Simulation summary

| Crystal | Symmetry | Method | Average volume per atom [Å^3/atom] |
|---|---|---|---|
| CuIn₃Y | Fmm2 | PET-MAD-S 1.6 (machine-learned potential) | 22.6 |
| Co₄MoTi₅ | P4/mmm | r2SCAN+rVV10 | 13.3 |